Simulation summary

Task: estimate the r2SCAN+rVV10 result for a bilayer of α-In2Se3-type Ga2S3 (fourfold side up) on α-In2Se3-type Ga2S3 (fourfold side down) with its upper layer shifted 1/6 of the cell's long diagonal from AbBcA AbCcA stacking (sites lettered from the bottom, anions in capitals, AbBcA BcAaB is at 1/3) (remark: not checked against measurements).
Answer: energy relative to AbBcA BcAaB stacking 41.63 meV per unit cell and interlayer spacing between the facing atomic planes 3.415 Å

Task: estimate the optB86b-vdW result for a bilayer of α-In2Se3-type In2S3 (fourfold side up) on α-In2Se3-type In2S3 (fourfold side down) in AbBcA AbCcA stacking (bottom-up stacking notation, uppercase anions) (remark: not checked against measurements; sensitive to the choice of valence shells).
Answer: energy relative to AbBcA BcAaB stacking 103.37 meV per unit cell and interlayer spacing between the facing atomic planes 3.683 Å